Formula, System, Functional, Remark, Result
"amorphous multicomponent oxide with In, Ga and Zn cations in a mole ratio of 2:3:1", "O atom (bonded to 3 In; 2.73 Å from the defect) at an O vacancy (charge +2; the missing O was bonded to 2 In, 1 Ga and 1 Zn; nearest metals In at 2.3 Å, Zn at 2.3 Å, In at 2.9 Å, Ga at 2.9 Å and Ga at 3.4 Å)", r²SCAN, such values missed their lab check; a learned potential made the glass, ¹⁷O C_Q 5.37 MHz; quadrupole asymmetry parameter η 0.44
amorphous indium zinc oxide with an atomic In:Zn ratio of 2:1, "O atom (bonded to 3 In and 1 Zn at 1.97 to 2.37 Å), defect-free, melt-quenched sample 7", HSE06 on r²SCAN geometries, such values missed their lab check; a learned potential made the glass, ¹⁷O C_Q -3.87 MHz
amorphous indium gallium oxide with an atomic In:Ga ratio of 1:5, "O atom (bonded to 1 In and 2 Ga; 3.55 Å from the defect) at interstitial H (charge +1; as a hydroxyl; nearest metals Ga at 2.3 Å, Ga at 2.5 Å, Ga at 2.7 Å, In at 2.9 Å and In at 3.1 Å)", r²SCAN, such values missed their lab check; a learned potential made the glass, ¹⁷O C_Q 4.41 MHz; quadrupole asymmetry parameter η 0.28